crystal; space group; method; remark; K/G; longitudinal wave velocity [km s⁻¹]; sound velocity v_T (shear mode) [km s⁻¹]; Debye velocity [km s⁻¹]; Debye temperature θ_D [K]; κ_L,min [W m-1 K-1]
tetragonal Y₅Zn₄In; P4/mmm, no. 123; DFT-r2SCAN; metallic, and in good metals electrons carry most of the heat; 1.68; 4.48; 2.58; 2.86; 298; 0.66